formula & space group & system & method & principal ¹³C hyperfine value (smallest in size) [MHz] & principal ¹³C hyperfine value (middle in size) [MHz] & principal ¹³C hyperfine value (largest in size) [MHz] & core-polarization part of the isotropic ¹³C hyperfine coupling [MHz] \\
\hline
4H-silicon carbide & P63mc & vanadium substitutional on Si complexed with a Si-on-C antisite defect, 4H polytype, charge -1, spin 1, on the quasi-cubic site of C and the quasi-cubic site of Si, about C3v symmetry, nucleus: C with 4 Si at 1.87 to 1.89 Å, 3.99 Å from the atom with the most spin, mean of 6 alike & HSE & 3.40 & 3.59 & 5.01 & -0.25 \\
cubic diamond (carbon) & - & substitutional Hf impurity, charge -1, spin 1/2, about D2d symmetry, nucleus: C with 4 C at 1.54 Å, 5.28 Å from the atom with the most spin, mean of 8 alike & HSE & 3.57 & 3.71 & 3.88 & 0.05 \\